Compound, Space group, Method, Result
rhombohedral AuAgF6, R-3, r2SCAN shifted to the HSE06 gap, refractive index at 589 nm (across c) 2.36; refractive index at 589 nm (along c) 2.54
monoclinic Ag2Y2TeSe3, Cm, r2SCAN+rVV10 shifted to the HSE06 gap, refractive index at 589 nm (along b) 3.26; refractive index at 589 nm (at 11° from a) 3.31; refractive index at 589 nm (at 12° from c) 3.40
Cs2Nd2PaSe6, C2/m, r2SCAN+rVV10 shifted to the HSE06 gap, refractive index at 589 nm (perpendicular to the ab plane) 2.15; refractive index at 589 nm (along a) 2.51; refractive index at 589 nm (along b) 2.51
monoclinic BiNdI6, C2, r2SCAN+rVV10 shifted to the HSE06 gap, refractive index at 589 nm (perpendicular to the ab plane) 2.44; refractive index at 589 nm (along b) 2.49; refractive index at 589 nm (along a) 2.49
orthorhombic Cs3AsSe4, Pnma, r2SCAN+rVV10 shifted to the HSE06 gap, refractive index at 589 nm (along a) 2.27; refractive index at 589 nm (along b) 2.26; refractive index at 589 nm (along c) 2.22
monoclinic Zn2CuAsO6, C2/c, r2SCAN shifted to the HSE06 gap, refractive index at 589 nm (at 33° from a) 2.14; refractive index at 589 nm (at 30° from c) 2.53; refractive index at 589 nm (along b) 2.76
bowieite (Rh2S3), -, r2SCAN shifted to the HSE06 gap, refractive index at 589 nm (along a) 5.12; refractive index at 589 nm (along b) 5.71; refractive index at 589 nm (along c) 5.84
monoclinic UDy2Rb2S6, C2/m, r2SCAN+rVV10 shifted to the HSE06 gap, refractive index at 589 nm (perpendicular to the ab plane) 2.01; refractive index at 589 nm (at 6° from a) 2.18; refractive index at 589 nm (nearly perpendicular to the ac plane) 2.18
monoclinic SnInF3, P2_1/m, r2SCAN+rVV10 shifted to the HSE06 gap, refractive index at 589 nm (perpendicular to the bc plane) 2.10; refractive index at 589 nm (along c) 2.20; refractive index at 589 nm (along b) 2.81
RbLiReCl6, P-31c, r2SCAN+rVV10 shifted to the HSE06 gap, refractive index at 589 nm (across c) 1.82; refractive index at 589 nm (along c) 1.80
rhombohedral Cd4KP3, R-3m, r2SCAN shifted to the HSE06 gap, refractive index at 589 nm (across c) 4.11; refractive index at 589 nm (along c) 4.00
tetragonal Ga2CaTe4, I422, r2SCAN+rVV10 shifted to the HSE06 gap, refractive index at 589 nm (across c) 3.51; refractive index at 589 nm (along c) 3.94